Simulation summary

| Compound | Space group | Case | Theory | Remark | Result |
|---|---|---|---|---|---|
| pyrargyrite Ag₃SbS₃ | - | CB electrons | r2SCAN + SOC | The undoped crystal's own electrons and holes change the coefficient by 10 μV/K or more up to 10¹⁸ per cm³ at 900 K, and the second set's often at heavier doping and lower temperature too. Those values hang on the gap, and on giving electrons and holes the same relaxation time. r2SCAN usually makes a gap too narrow. HSE06 gives these bands a gap of 1.64 eV | thermoelectric power (TEP) at 900 K with doping of 1e+18 per cubic centimetre -658 μV/K; thermoelectric power (TEP) at 900 K with doping of 1e+19 per cubic centimetre -472 μV/K; thermoelectric power (TEP) at 900 K with doping of 1e+20 per cubic centimetre -280 μV/K; thermoelectric power (TEP) at 900 K with doping of 1e+21 per cubic centimetre -112 μV/K |
| monoclinic YKRb₂F₆ | - | CB electrons | r2SCAN + SOC | - | thermoelectric power (TEP) at 900 K with doping of 1e+18 per cubic centimetre -558 μV/K; thermoelectric power (TEP) at 900 K with doping of 1e+19 per cubic centimetre -360 μV/K; thermoelectric power (TEP) at 900 K with doping of 1e+20 per cubic centimetre -175 μV/K |
| Nb₃AgO₈ | Ibam, No. 72 | holes | r2SCAN + SOC | - | thermoelectric power (TEP) at 900 K with doping of 1e+18 per cubic centimetre 813 μV/K; thermoelectric power (TEP) at 900 K with doping of 1e+19 per cubic centimetre 615 μV/K; thermoelectric power (TEP) at 900 K with doping of 1e+20 per cubic centimetre 416 μV/K; thermoelectric power (TEP) at 900 K with doping of 1e+21 per cubic centimetre 216 μV/K |
| rock-salt MgSe | - | holes | HSE06 + SOC | - | thermoelectric power (TEP) at 900 K with doping of 1e+18 per cubic centimetre 729 μV/K; thermoelectric power (TEP) at 900 K with doping of 1e+19 per cubic centimetre 531 μV/K; thermoelectric power (TEP) at 900 K with doping of 1e+20 per cubic centimetre 336 μV/K; thermoelectric power (TEP) at 900 K with doping of 1e+21 per cubic centimetre 165 μV/K |
| TiSrGe₂O₇ | C2, No. 5 | CB electrons | HSE06 + SOC | The electrons are so heavy that they may hop rather than move in bands, which the calculation assumes | thermoelectric power (TEP) at 900 K with doping of 1e+18 per cubic centimetre -821 μV/K; thermoelectric power (TEP) at 900 K with doping of 1e+19 per cubic centimetre -623 μV/K; thermoelectric power (TEP) at 900 K with doping of 1e+20 per cubic centimetre -424 μV/K; thermoelectric power (TEP) at 900 K with doping of 1e+21 per cubic centimetre -223 μV/K |
| scheelite-type ZnCaF₄ | - | holes | HSE06 + SOC | The holes are so heavy that they may hop rather than move in bands, which the calculation assumes | thermoelectric power (TEP) at 900 K with doping of 1e+18 per cubic centimetre 892 μV/K; thermoelectric power (TEP) at 900 K with doping of 1e+19 per cubic centimetre 694 μV/K; thermoelectric power (TEP) at 900 K with doping of 1e+20 per cubic centimetre 495 μV/K; thermoelectric power (TEP) at 900 K with doping of 1e+21 per cubic centimetre 297 μV/K |
| ZnSr₂Te₂F₂ | P-4m2, No. 115 | CB electrons | HSE06 + SOC | - | thermoelectric power (TEP) at 900 K with doping of 1e+18 per cubic centimetre -528 μV/K; thermoelectric power (TEP) at 900 K with doping of 1e+19 per cubic centimetre -337 μV/K; thermoelectric power (TEP) at 900 K with doping of 1e+20 per cubic centimetre -195 μV/K; thermoelectric power (TEP) at 900 K with doping of 1e+21 per cubic centimetre -137 μV/K |
| MgSrO₂ | Pnma, No. 62 | CB electrons | HSE06 + SOC | - | thermoelectric power (TEP) at 900 K with doping of 1e+18 per cubic centimetre -511 μV/K; thermoelectric power (TEP) at 900 K with doping of 1e+19 per cubic centimetre -315 μV/K; thermoelectric power (TEP) at 900 K with doping of 1e+20 per cubic centimetre -139 μV/K |